RPBE ΔSCF on r²SCAN+rVV10 geometries gives a surface Cu atom (bonded to 9 Cu, and to W of the adsorbate; level with the adsorbate-free surface's top heavy atom) beside reacted W(CO)6 (split into C5O5W (on Cu) and CO (on Cu)) on bare Cu(111) surface (coverage = 1.14/nm2) (remark: its lab check passed, but had no case like this; other products may be lower) a Cu 2p3/2 core-level binding energy (CLBE, Fermi-level reference, aligned to one measured peak) of 932.68 eV and a copper 2p3/2 core-electron binding energy shift (ΔCEBE) from the same level in the substrate of -0.13 eV.